Si₂₂C₂₂O₃₃H₆₆ supercell representing low-k OSG (SiCOH) with one terminal methyl per Si, one N2 molecule, at the transition state in the bottleneck of one simulation cell, centered 1.81 Å from the nearest atom of the unperturbed glass, shortest contact N···H 2.46 Å | r2SCAN+rVV10 (remark: the glass is a bond-switching model; one of the path's saddles is unconfirmed, so the barrier may be too low) | Bader charge of the molecule: -0.02 e | bond length in the molecule: 1.112 Å | largest displacement of an atom of the glass: 1.83 Å | strain energy of the glass: 0.28 eV